Calculated properties

We ran optB88-vdW on a two-dimensional (2D) nanosheet of ZrHfSSe2Te and found that its ionization energy is 5.3 eV.